First-principles data

Calculations on an ordered monolayer of the carboxylic acid C7H6O2 (R-COOH → RCOO* + H*, R = phenyl, H* on a surface anion) on uncoated MgO(100) substrate (coverage 3.79 molecules nm⁻², 2 per surface cell) with rev-vdW-DF2 (remark: this kind of calculation missed its lab check) yield a molecular layer thickness, taken as the vertical distance from the uncoated surface's top atom to the layer's top atom, H not counted of 6.8 angstrom. With rev-vdW-DF2, we obtain for an ordered monolayer of the thiol C11H24S (R-SH → RS* + H*, R = undecyl, H* on a surface anion) on clean rutile SnO2(110) slab (coverage 2.33 molecules nm⁻², 1 per surface cell) (remark: this kind of calculation missed its lab check; sensitive to the slab's thickness) a molecular layer thickness, taken as the vertical distance from the uncoated surface's top atom to the layer's top atom, H not counted of 6.7 angstrom. Calculations on an ordered monolayer of the thiol C2H6S (R-SH → RS* + ½ H2, R = ethyl) on unmodified iridium (111) (coverage 3.93 molecules nm⁻², 1 per surface cell) with rev-vdW-DF2 (remark: this kind of calculation missed its lab check) yield a molecular layer thickness, taken as the vertical distance from the uncoated surface's top atom to the layer's top atom, H not counted of 3.7 angstrom. With rev-vdW-DF2, we obtain for an ordered monolayer of the carboxylic acid C11H5F17O2 (R-COOH → RCOO* + ½ H2, R = 1H,1H,2H,2H-perfluorodecyl) on bare CoSi2(111), ending in a Si-Co-Si trilayer (coverage 3.28 molecules nm⁻², 2 per surface cell) (remark: this kind of calculation missed its lab check) a molecular layer thickness, taken as the vertical distance from the uncoated surface's top atom to the layer's top atom, H not counted of 14.4 angstrom. Calculations on an ordered monolayer of the phosphonic acid C12H11O3P (R-PO(OH)2 → RPO3H* + ½ H2, R = biphenyl-4-yl) on unmodified aluminum (111) (coverage 4.15 molecules nm⁻², 2 per surface cell) with rev-vdW-DF2 (remark: this kind of calculation missed its lab check; a proton has passed between the heads, so the equation gives their average form) yield a molecular layer thickness, taken as the vertical distance from the uncoated surface's top atom to the layer's top atom, H not counted of 11.1 angstrom. Calculations on an ordered monolayer of the carboxylic acid C7H6O2 (R-COOH → RCOO* + ½ H2, R = phenyl) on unmodified gold (111) (coverage 3.43 molecules nm⁻², 1 per surface cell) with rev-vdW-DF2 (remark: this kind of calculation missed its lab check; without the herringbone reconstruction) yield a molecular layer thickness, taken as the vertical distance from the uncoated surface's top atom to the layer's top atom, H not counted of 7.0 angstrom. With rev-vdW-DF2, we obtain for an ordered monolayer of the alkyne C8H6 (R-C≡CH → RCC* + ½ H2, R = phenyl) on uncoated RuAl(110) substrate (coverage 3.99 molecules nm⁻², 2 per surface cell) (remark: this kind of calculation missed its lab check; r2SCAN+rVV10's magnetism here may be an artefact) a molecular layer thickness, taken as the vertical distance from the uncoated surface's top atom to the layer's top atom, H not counted of 6.0 angstrom. With rev-vdW-DF2, we obtain for an ordered monolayer of the aminosilane C12H29NSi (O-H* + R-SiMe2(NMe2) → O-SiMe2R* + HNMe2, R = octyl) on hydroxyl-covered m-HfO2(001) bearing 7.6 bridging OH/nm² (coverage 2.53 molecules nm⁻², 2 per surface cell) (remark: this kind of calculation missed its lab check) a molecular layer thickness, taken as the vertical distance from the uncoated surface's top atom to the layer's top atom, H not counted of 7.7 angstrom.